| Crystal | System | Functional | Remark | Result |
|---|---|---|---|---|
| lutetium-doped wurtzite Al0.75Sc0.25N (2.08% of cation sites) | zero stress, one Al35Sc12LuN48 SQS supercell, best unconstrained minimum-energy path found for switching 48 f.u. | HSE06 on r2SCAN+rVV10 geometries | not checked against measurements | ferroelectric switching energy barrier 71.1 meV per formula unit |
| lutetium-doped wurtzite AlN (16.7% of cation sites) | (0001) thin film, -2% epitaxial strain, one Al40Lu8N48 SQS supercell, lowest unconstrained path found for ferroelectric switching of 48 f.u. | r2SCAN | not checked against measurements | ferroelectric switching energy barrier 72.2 meV per formula unit |
| polar o-ZrO2 with 3.12% of the cations replaced by Ca and 1.56% of the O sites left vacant as compensation | (001) film, -3% biaxial strain, Zr31CaO63 SQS cell, homogeneous polarization switching via the tetragonal phase | r2SCAN | not checked against measurements | ferroelectric switching energy barrier 37.4 meV per formula unit; energy of the switched state relative to the initial state, with the dopant sites unchanged 20.1 meV per formula unit; Psp (half the switching charge along c) 56.6 μC/cm2 |
| polar o-ZrO2 with 6.25% of the cations replaced by Sc and 1.56% of the O sites left vacant as compensation | (001) film, +2% biaxial strain, Zr30Sc2O63 SQS cell, homogeneous polarization switching via the tetragonal phase | HSE06 on r2SCAN+rVV10 geometries | not checked against measurements; the tetragonal structure is no minimum here, so the path may pass by others | ferroelectric switching energy barrier 35.0 meV per formula unit |